DFT results

| Formula | Space group | Method | Interband ε2 (3 eV) | Interband ε2 (5 eV) |
|---|---|---|---|---|
| ScWB2 | P2/c | r²SCAN | 17 | 9.9 |